Q: What does PET-OMAD-S (machine-learned potential) give for the Mg-Sc-Pt compound MgSc2Pt2 (space group P4/mbm)?
A: The E_form is -1.0 eV atom⁻¹.